{"formula": "FeAu2Ag6", "sg": "C2/m", "xc": "MACE-MPA-0 (machine-learned potential)", "remark": "without LO-TO splitting", "highest Γ-point phonon frequency [cm^-1]": 145}